When MgZn2CdSTe3 [Pm] is calculated with hybrid DFT (HSE06), the average volume per atom is 29.1 Å³/atom. We ran rVV10 on HfOI2 [Cm] and found that its average volume per atom is 24.6 Å³/atom. We ran r2SCAN+D3(BJ) on HfZrSe2Te2 [C2/m] (-1.6% biaxial strain in the (100) plane) (remark: without LO-TO splitting) and found that its maximum zone-center phonon frequency (no LO-TO splitting) is 237 cm^-1. We ran r2SCAN+D3(BJ) on AlBr2I [P-1] (at 6 GPa) (remark: without LO-TO splitting) and found that its maximum zone-center phonon frequency (no LO-TO splitting) is 450 cm^-1. When the lutetium cobalt carbide LuCoC2 [Amm2] (+2.25% shear strain between [001] and [010]) is calculated with DFT (LDA) (remark: doubtful), the mean carrier speed at the Fermi energy is 2.516 10⁵ m/s. We ran DFT (PBEsol) on Pt3ZnGa2 intermetallic [P4/mmm] and found that its average volume per atom is 14.5 Å³/atom. When BaMgCu [P4/nmm] (on the lattice of BaMgAu) is calculated with HISS (remark: doubtful: it relaxed to a cell whose proportions differ from the given one's by over 8%), the DOS within ~0.2 eV of EF is 0.738 states/eV per atom. When Li2LaAlO4 [I-42m] (+2.4% biaxial strain in the (110) plane, other dimensions held) is calculated with r2SCAN+D3(BJ), the total (electronic + ionic) dielectric constant is 15.2. When the titanium telluride Ti2Te [P63/mmc] is calculated with DFT (r2SCAN), the a is 3.419 Å, the c lattice constant is 11.96 Å, the ρ_calc is 6.127 g/cm3 and the mean nearest-neighbour distance is 2.783 Å. When the tungsten ruthenium carbide WRu3C4 [R3m] is calculated with DFT (LDA) (remark: doubtful: it relaxed to a cell whose proportions differ from the given one's by over 8%), the E_f is 0.52 eV atom⁻¹. When GaSeF [P21/m] is calculated with rVV10, the frequency of the lowest Γ-point optical mode (negative values denote imaginary frequencies) is 53.76 cm^-1. When BaPBiO6 [P312] is calculated with AM05, the E_f is -1.76 eV atom⁻¹.